- CuAl2-type AgIn<sub>2</sub>: r2SCAN meta-GGA (remark: doubtful: the k-mesh, or the interpolation on it, may be too coarse; without LO-TO splitting) ω<sub>max</sub>(Γ) 162 cm-1
- InAl4P5 (space group R3m), at 4.5 GPa: PET-OMAD-S (machine-learned potential) (remark: without LO-TO splitting) ω<sub>max</sub>(Γ) 488 cm-1